Formula, System, Functional, Remark, Result
post-reaction complex of the ligand exchange Mo(CH3)2Cl2 + Al(CH3)3 → Mo(CH3)3Cl + Al(CH3)2Cl in the gas phase, in the S = 1 spin state, ωB97M-V//ωB97X-D3(BJ), not checked against measurements, ΔH(298 K) relative to separated reactants -106.6 kJ mol⁻¹
α-PbO2 phase of TiO2 with 1 carbon in place of titanium per 16 formula units, fully relaxed, HSE06 on r²SCAN+rVV10 geometries, the same calculation in r2SCAN+rVV10 missed its lab check; these methods wrongly put other TiO2 phases below rutile; the α-PbO2-type cell's phonons weren't tested, ΔE vs. rutile 9.1 meV per formula unit